Calculated properties

At the DFT-PBE level, TiSnS4 [Imma] shows a lattice constant a of 6.980 Å, a lattice constant b of 7.435 Å, a lattice constant c of 10.38 Å, a density of 3.633 g/cm³, a mean distance to the nearest neighbour of 2.482 Å and a shortest distance between two atoms of 2.442 Å.
At the DFT-PBE level, Ga5P4As [R3m] shows a lattice constant a of 3.927 Å, a lattice constant c of 48.09 Å, a density of 4.246 g/cm³, a mean distance to the nearest neighbour of 2.391 Å and a shortest distance between two atoms of 2.381 Å.
According to DFT-PBE, Bi substituting for Te in Ca3CTe [Pm-3m] (1 in 7) has a lattice constant a of 5.029 Å, a mean distance from the doped site to its 12 nearest neighbours of 3.519 Å and a change in volume per atom of -0.252 %.
At the DFT-PBEsol level, Ge_N (site 5 of 6) in In₂Ga₃AlN₆ [P3m1, no. 156] (16.7% Ge) shows a lattice constant a of 3.335 Å, a lattice constant c of 17.60 Å, a mean distance from the doped site to its 4 nearest neighbours of 2.467 Å and a change in volume per atom of 12.60 %.
At the DFT-PBE level, GaAlP2 [Cm] shows a lattice constant a of 20.16 Å, a lattice constant b of 3.887 Å, a lattice constant c of 6.389 Å and a β of the conventional cell of 90.00 °.
At the DFT-PBE level, Zn_Ga in GaAlO₃ [R32, no. 155] (1 in 8) shows a lattice constant a of 4.950 Å, a lattice constant c of 13.39 Å, a mean distance from the doped site to its 6 nearest neighbours of 2.092 Å and a change in volume per atom of 0.513 %.
According to DFT-PBE, K4NaCl5 [R-3m] has a lattice constant a of 4.406 Å and a lattice constant c of 54.32 Å.
At the DFT-PBEsol level, Cd_In in rh-indium oxide (1 in 12) shows a lattice constant a of 5.516 Å, a lattice constant c of 14.56 Å, a mean distance from the doped site to its 6 nearest neighbours of 2.258 Å and a change in volume per atom of 0.575 %.
According to DFT-PBE, Nb substituting for Zr in BaZrO3 [Cmmm] (under +1.2% of biaxial strain in the (110) plane, 25% Nb) has a lattice constant a of 5.867 Å, a lattice constant b of 6.056 Å, a lattice constant c of 4.282 Å, a mean distance from the doped site to its 6 nearest neighbours of 2.064 Å and a change in volume per atom of -1.176 %.
According to DFT-PBE, SnSi2Ge3 [P3m1] has a lattice constant a of 4.099 Å and a lattice constant c of 10.08 Å.
At the DFT-PBEsol level, Zr₄WC₅ [R3̄m, no. 166] shows a lattice constant a of 3.247 Å and a lattice constant c of 39.83 Å.
At the DFT-PBEsol level, BiRuO₃ [R3c, no. 161] shows a lattice constant a of 5.735 Å, a lattice constant c of 12.41 Å, a density of 10.09 g/cm³, a mean distance to the nearest neighbour of 2.098 Å and a mean distance from Ru to its 6 nearest neighbours of 2.043 Å.
At the DFT-PBEsol level, Co2Ni2Cu [Immm] shows a lattice constant a of 2.456 Å, a lattice constant b of 3.470 Å, a lattice constant c of 12.38 Å, a density of 9.402 g/cm³, a mean distance to the nearest neighbour of 2.425 Å and a shortest distance between two atoms of 2.417 Å.
At the DFT-PBE level, Al_Sn in SnGe [F4̄3m, no. 216] (1 in 16) shows a lattice constant a of 6.177 Å, a mean distance from the doped site to its 4 nearest neighbours of 2.534 Å and a change in volume per atom of -1.379 %.
At the DFT-PBEsol level, Ge_Si in LaRu₂Si₂ [I4/mmm, no. 139] (1 in 10) shows a lattice constant a of 4.205 Å, a lattice constant c of 9.870 Å, a mean distance from the doped site to its 4 nearest neighbours of 2.443 Å and a change in volume per atom of 0.549 %.
According to DFT-PBEsol, Cl substituting for N (site 1 of 3) in Ti3Hf2C2N3 [R3m] (11.1% Cl) has a lattice constant a of 3.143 Å, a lattice constant c of 38.16 Å, a mean distance from the doped site to its 6 nearest neighbours of 2.454 Å and a change in volume per atom of 4.012 %.
At the DFT-PBEsol level, In substituting for Ir in IrPtSi2 [P21/m] (1 in 8) shows a lattice constant a of 5.486 Å, a lattice constant b of 3.581 Å, a lattice constant c of 6.016 Å, a mean distance from the doped site to its 10 nearest neighbours of 2.721 Å and a change in volume per atom of 1.788 %.
According to DFT-PBEsol, P_O (next to 2 Ti) in tetragonal lead titanate (under +2% of biaxial strain in the (001) plane, 4.17% P) has a lattice constant a of 3.952 Å, a lattice constant c of 4.215 Å, a mean distance from the doped site to its 2 nearest neighbours of 2.323 Å and a change in volume per atom of 4.558 %.
According to DFT-PBEsol, Sb_Ge (site 2 of 4) in Ge₂SiN₄ [Pm, no. 6] (1 in 8) (remark: doubtful) has a lattice constant a of 7.995 Å and a change in volume per atom of 0.826 %.
At the DFT-r2SCAN level, ScAl5N6 [R3] shows a lattice constant a of 5.528 Å and a lattice constant c of 14.91 Å.
According to DFT-PBE, Ga_Cd (next to 1 S and 5 Se) in Pb₂Cd₂SSe₃ [Pm, no. 6] (25% Ga) has a lattice constant a of 7.511 Å, a lattice constant b of 4.080 Å, a lattice constant c of 7.424 Å, a mean distance from the doped site to its 6 nearest neighbours of 2.881 Å and a change in volume per atom of 1.123 %.
According to DFT-r2SCAN, Pb₄SnS₅ [Immm, no. 71] has a lattice constant a of 4.202 Å, a lattice constant b of 5.947 Å, a lattice constant c of 21.02 Å, a density of 7.006 g/cm³, a mean distance to the nearest neighbour of 2.955 Å and a shortest distance between two atoms of 2.921 Å.
According to rev-vdW-DF2, P_Te (next to 3 Sb) in GeSb₂Se₂Te₂ [R3m, no. 160] (1 in 8) has a lattice constant a of 4.114 Å, a lattice constant c of 39.83 Å, a mean distance from the doped site to its 3 nearest neighbours of 2.656 Å and a change in volume per atom of -2.539 %.
According to DFT-r2SCAN, ZrVF6 [I4/mmm] has a lattice constant a of 5.755 Å and a lattice constant c of 8.137 Å.